{"formula": "(111) SrF2", "case": "reaction Sr(py)* + pyridine(g) → Sr(py)2* (py = pyridine) at a top Sr atom (originally bonded to 7 F), 1.29 nm² surface cell", "xc": "ωB97M-V//r2SCAN+rVV10", "remark": "not checked against measurements; a state may be metastable; crowded by its periodic images", "energy of reaction for ligand uptake [eV]": -0.38}
{"formula": "(001) SnF4", "case": "reaction Sn(CF3COO)3* + F* + CF3COOH(g) → Sn(CF3COO)4* + HF(g) at a top Sn atom (originally bonded to 6 F), 1.65 nm² surface cell", "xc": "rev-vdW-DF2//r2SCAN+rVV10", "remark": "not checked against measurements; a state may be metastable", "energy of reaction for ligand uptake [eV]": 0.52}
{"formula": "α-AlF3(01-12) at its sixfold site", "case": "reaction Al* + pyridine(g) → Al(py)* (py = pyridine) at a top Al atom (originally bonded to 6 F), 1.92 nm² cell", "xc": "RPBE//r2SCAN+rVV10", "remark": "not checked against measurements; a state may be metastable", "energy of reaction for ligand uptake [eV]": -0.84}
{"formula": "ScF3 (100) facet at its site of sixfold coordination", "case": "reaction Sc(HCOO)2* + F* + HCOOH(g) → Sc(HCOO)3* + HF(g) at a top Sc atom (originally bonded to 6 F), 1.62 nm² surface cell", "xc": "ωB97M-V//r2SCAN+rVV10", "remark": "not checked against measurements; a state may be metastable", "energy of reaction for ligand uptake [eV]": 0.10}
{"formula": "Ni(111) with an adatom", "case": "reaction Ni(tfac)* + Htfac(g) → Ni(tfac)2* + 0.5 H2(g) (tfac = trifluoroacetylacetonate) at the added Ni atom (originally bonded to 3 Ni), 1.30 nm² surface cell", "xc": "RPBE//r2SCAN+rVV10", "remark": "not checked against measurements; crowded by its periodic images", "energy of reaction for ligand uptake [eV]": 1.04}
{"formula": "bare bixbyite Sc2O3(111) surface", "case": "reaction Sc(CF3COO)* + CF3COOH(g) → Sc(CF3COO)2* + H* (on O) at a top Sc atom (originally bonded to 5 O), 1.67 nm² surface cell", "xc": "ωB97M-V//r2SCAN+rVV10", "remark": "not checked against measurements; a state may be metastable", "energy of reaction for ligand uptake [eV]": -1.55}
{"formula": "fluorinated (111)-oriented slab of bixbyite In2O3 with 3.4 × 10¹⁴ fluorine atoms per cm²", "case": "reaction InI2* + F* + HI(g) → InI3* + HF(g) at a top In atom (originally bonded to 3 O and 3 F), 1.78 nm² surface cell", "xc": "RPBE//r2SCAN+rVV10", "remark": "not checked against measurements; a state may be metastable", "energy of reaction for ligand uptake [eV]": -0.03}
{"formula": "(111) CaF2", "case": "reaction Ca* + pyridine(g) → Ca(py)* (py = pyridine) at a top Ca atom (originally bonded to 7 F), 1.52 nm² surface cell", "xc": "HSE06-D3(BJ)//r2SCAN+rVV10", "remark": "not checked against measurements", "energy of reaction for ligand uptake [eV]": -0.74}
{"formula": "fluorinated monoclinic ZrO2(-111), with 18.0 F per nm²", "case": "reaction ZrBr2* + F* + SiBr4(g) → ZrBr3* + SiFBr3(g) at a top Zr atom (originally bonded to 6 F; already out on the surface, 6.4 Å from its lattice site), in a rebuilt form of the surface, 1.33 nm² cell", "xc": "HSE06-D3(BJ)//r2SCAN+rVV10", "remark": "not checked against measurements; the surface has many rebuilt forms, and lower ones may exist; the surface is metastable, as it has a lower form", "energy of reaction for ligand uptake [eV]": -0.30}
{"formula": "(0001) LaF3", "case": "reaction La* + F* + Htfac(g) → La(tfac)* + HF(g) (tfac = trifluoroacetylacetonate) at a top La atom (originally bonded to 9 F), 1.33 nm² surface cell", "xc": "RPBE//r2SCAN+rVV10", "remark": "not checked against measurements", "energy of reaction for ligand uptake [eV]": 0.72}
{"formula": "amorphous form of HfOF2", "case": "reaction Hf(acac)2* + F* + Hacac(g) → Hf(acac)3* + HF(g) at a top Hf atom (originally bonded to 6 F), 1.39 nm² surface cell", "xc": "rev-vdW-DF2//r2SCAN+rVV10", "remark": "not checked against measurements; a state may be metastable; crowded by its periodic images; one site of one small amorphous model", "energy of reaction for ligand uptake [eV]": 0.03}
{"formula": "chlorinated monoclinic HfO2(-111), with 9.2 Cl per nm²", "case": "reaction Hf(acnac)* + Cl* + Hacnac(g) → Hf(acnac)2* + HCl(g) (acnac = 4-iminopent-2-en-2-olate) at a top Hf atom (originally bonded to 4 O and 3 Cl), 1.31 nm² cell", "xc": "ωB97M-V//r2SCAN+rVV10", "remark": "not checked against measurements; includes the strain of a crowded layer; may include a rearrangement of the surface", "energy of reaction for ligand uptake [eV]": -0.51}
{"formula": "(110) face of alpha-PdCl2", "case": "reaction Pd* + Cl* + H2(g) → PdH* + HCl(g) at a top Pd atom (originally bonded to 4 Cl), 1.55 nm² surface cell", "xc": "HSE06-D3(BJ)//r2SCAN+rVV10", "remark": "not checked against measurements", "energy of reaction for ligand uptake [eV]": 0.91}
{"formula": "β-ZrF4 (-111) surface", "case": "reaction Zr(OCH3)2* + F* + Si(CH3)3(OCH3)(g) → Zr(OCH3)3* + SiF(CH3)3(g) at a top Zr atom (originally bonded to 6 F), 1.80 nm² surface cell", "xc": "r2SCAN+rVV10", "remark": "not checked against measurements; a state may be metastable", "energy of reaction for ligand uptake [eV]": -0.14}
{"formula": "amorphous form of GaF3", "case": "reaction Ga(NH3)* + NH3(g) → Ga(NH3)2* at a top Ga atom (originally bonded to 5 F), 1.39 nm² surface cell", "xc": "RPBE//r2SCAN+rVV10", "remark": "not checked against measurements; one site of one small amorphous model", "energy of reaction for ligand uptake [eV]": -0.90}
{"formula": "(111) CdF2", "case": "reaction Cd* + F* + HNMe2(g) → Cd(NMe2)* + HF(g) at a top Cd atom (originally bonded to 7 F), 1.50 nm² surface cell", "xc": "r2SCAN+rVV10", "remark": "not checked against measurements; a state may be metastable", "energy of reaction for ligand uptake [eV]": 0.99}